First-principles data

When chlorine replacing sulfur in ordered Cd<sub>0.25</sub>Zn<sub>0.75</sub>S<sub>0.5</sub>Te<sub>0.5</sub> (P-4m2) (1 in 8) is calculated with GGA-PBEsol, the substitution energy is 1.12 eV.
When nitrogen replacing oxygen (4-fold site) in La<sub>4</sub>Zr<sub>3</sub>O<sub>12</sub> (R-3) (1 in 24) is calculated with r2SCAN+D3(BJ)-ATM (remark: doubtful: it includes the strain energy of another functional's geometry), the substitution energy is 5.54 eV.